Computed values

bare ruthenium(0001), reaction Ru(EtCp)2 → C14H17Ru* + H* (by C-H scission; Ru(EtCp)2 = bis(ethylcyclopentadienyl)ruthenium) at a full inhibitor layer of acetone (bound by acetone → C3H5O* + ½ H2; 4.4 per nm²), less one molecule per cell,, 1.57 nm² of surface per supercell by optB88-vdW//r2SCAN+rVV10 (remark: not checked against measurements; an unconfirmed saddle; the inhibitors move aside, over an unknown barrier) → transition-state energy (relative to the separated reactants) -0.30 eV, activation barrier (from the adsorbed state) 1.07 eV, shift of the transition-state energy by the inhibitor (inhibited less uninhibited surface, each at its best site) 1.37 eV
amorphous HfO2 with 6.7 OH/nm², reaction [C6H5N]H* + LaCp3 → [C6H5N]La(C5H5)2* + CpH (LaCp3 = tris(cyclopentadienyl)lanthanum) at a full inhibitor layer of aniline (bound by aniline + OH* → C6H6N* + H2O; 4.2 per nm²), less one molecule per cell,, 1.19 nm² of surface per supercell by ωB97M-V//r2SCAN+rVV10 (remark: not checked against measurements; one patch of a glass that a learned potential made) → transition-state energy (relative to the separated reactants) 0.72 eV, activation barrier (from the adsorbed state) 2.10 eV, reaction energy (from the separated reactants to the adsorbed products) 0.45 eV, reaction energy (from the separated reactants to the separated products) 0.18 eV
TiN (100), bare, reaction [C6H6N]* + TiI4 → I* + [C6H6N]TiI3* at a full inhibitor layer of aniline (bound by aniline → C6H6N* + ½ H2; 4.5 per nm²), 1.78 nm² of surface per supercell by optB88-vdW//r2SCAN+rVV10 (remark: not checked against measurements; a higher saddle may lie on the way; from a constrained structure, not a true saddle) → transition-state energy (relative to the separated reactants) 1.66 eV, activation barrier (from the adsorbed state) 2.29 eV
O-MoOF3* product of O-H* + MoOF4 → O-MoOF3* + HF on hydroxylated monoclinic ZrO2(-111) with 4.5 bridging OH/nm², reaction MoOF3* + H2 → MoHOF2* + HF, 1.33 nm² of surface per supercell by r2SCAN+rVV10 (remark: not checked against measurements; the saddle may be that of another motion) → transition-state energy (relative to the separated reactants) 1.23 eV
bare copper(111), reaction HfCp(OMe)3 → Hf(OMe)3* + C5H5* (HfCp(OMe)3 = (cyclopentadienyl)trimethoxohafnium) at a full inhibitor layer of butanethiol (bound by BuSH → C4H9S* + ½ H2; 6.1 per nm²), 1.48 nm² of surface per supercell by r2SCAN+rVV10 (remark: not checked against measurements; a structure isn't fully relaxed; a surface atom is drawn up, over an unknown barrier; from a constrained structure, not a true saddle; its electronic state is in doubt) → transition-state energy (relative to the separated reactants) 4.16 eV, activation barrier (from the adsorbed state) 4.58 eV, shift of the transition-state energy by the inhibitor (inhibited less uninhibited surface, each at its best site) 4.73 eV
amorphous WO3 with 4.1 OH per nm² (a model of tungsten's native oxide), reaction O-[C6H11]* + MoO2Cl2 → O-MoOCl2(O[C6H11])* at a full inhibitor layer of 3-hexyne (bound by hexyne + H* → C6H11*; 2.7 per nm²), 1.46 nm² cell by r2SCAN+rVV10 (remark: not checked against measurements; a surface atom is drawn up, over an unknown barrier; from a constrained structure, not a true saddle; its electronic state is in doubt; one patch of a glass that a learned potential made) → transition-state energy (relative to the separated reactants) 2.05 eV, activation barrier (from the adsorbed state) 2.55 eV
amorphous SiO2 with 4.1 OH/nm², reaction O-H* + Ru(EtCp)2 → O-Ru(EtCp)* + EtCpH (Ru(EtCp)2 = bis(ethylcyclopentadienyl)ruthenium) at a full inhibitor layer of (dimethylamino)dimethyl(3,3,3-trifluoropropyl)silane (bound by SiMe2(C2H4CF3)(NMe2) + H* → SiC5H10F3* + C2H7N; 2.1 per nm²), less one molecule per cell,, 1.45 nm² of surface per supercell by HSE06-D3(BJ)//r2SCAN+rVV10 (remark: not checked against measurements; from a constrained structure, not a true saddle; one patch of a glass that a learned potential made; the slab has a lower form) → transition-state energy (relative to the separated reactants) 1.61 eV, activation barrier (from the adsorbed state) 2.81 eV
bare platinum(111), reaction Hf(NMe2)4 → Hf(NMe2)3* + NMe2* (Hf(NMe2)4 = tetrakis(dimethylamido)hafnium) at a full inhibitor layer of butylphosphonic acid (bound by BuPO3H2 → PC4H10O3* + ½ H2; 4.8 per nm²), 1.67 nm² of surface per supercell by optB88-vdW//r2SCAN+rVV10 (remark: not checked against measurements; a surface atom is drawn up, over an unknown barrier; from a constrained structure, not a true saddle; the inhibitors move aside, over an unknown barrier) → transition-state energy (relative to the separated reactants) 2.15 eV, activation barrier (from the adsorbed state) 3.53 eV, shift of the transition-state energy by the inhibitor (inhibited less uninhibited surface, each at its best site) 4.81 eV